{"formula": "α-Al2O3", "sg": "R-3c", "case": "(0001) slab, d_slab = 8.7 Å", "xc": "PBEsol", "electron affinity [eV]": 1.8, "experiment": "Al2O3 (amorphous): electron affinity = 3 eV"}
{"formula": "InAlN2", "sg": "P3m1", "case": "(11-20) surface, 5.0 Å film", "xc": "PBEsol", "electron affinity [eV]": 4.5}
{"formula": "BiSbSe3", "sg": "R3m", "case": "sheet, 2 layers", "xc": "MS2", "remark": "doubtful", "electron affinity [eV]": 4.9}
{"formula": "orthorhombic Cd3SSeTe", "sg": "Imm2", "case": "(100) slab, d_slab = 6.6 Å", "xc": "PBEsol", "electron affinity [eV]": 4.2}
{"formula": "HgZnF4", "case": "(100)-oriented film, ~10 Å thick ({110} of the parent tetragonal lattice), outermost F replaced by H", "xc": "LDA", "electron affinity [eV]": 5.7}
{"formula": "SiH", "sg": "P-3m1", "case": "sheet, 1 layer", "xc": "r2SCAN+D3(BJ)", "electron affinity [eV]": 2.8}
{"formula": "monoclinic GaAlAs2", "sg": "Cm", "case": "(010) slab, d_slab = 8.0 Å", "xc": "HSE06@PBE", "electron affinity [eV]": 3.9}
{"formula": "MgCdZn2S4", "sg": "P3m1", "case": "(11-20) surface, 7.8 Å film", "xc": "revPBE", "electron affinity [eV]": 3.5}